{"compound": "bare (100) surface of TiN", "system": "ordered monolayer of the thiol C12H10S (R-SH → RS* + ½ H2, R = biphenyl-4-yl)", "method": "rev-vdW-DF2", "remark": "not checked against measurements; a small difference, which magnifies errors", "incremental reaction energy per added molecule (3.20 → 3.74 nm⁻², negative if exothermic) [eV]": -0.9, "incremental reaction energy per added molecule (3.74 → 4.48 nm⁻², negative if exothermic) [eV]": -0.7}
{"compound": "amorphous ternary oxide containing gallium and zinc in a mole ratio of 5 to 1", "system": "Zn atom (neighbours O at 1.91, 1.91, 1.95 and 2.48 Å; nearest metal Ga at 3.02 Å; 4.51 Å from the defect) at an O vacancy (charge +1; the missing O was bonded to 3 Ga; nearest metals Ga at 1.7 Å, Ga at 1.8 Å, Ga at 2.3 Å, Ga at 3.4 Å and Ga at 3.4 Å)", "method": "HSE06 on r2SCAN geometries", "remark": "a learned potential made the glass; this form is never the stable one in HSE06", "Ns↑ − Ns↓ in the atom's PAW sphere [electrons]": 0.003, "on-site p spin magnetisation within the PAW radius [electrons]": 0.002, "d-projected spin population within the atomic PAW sphere [electrons]": 0.002}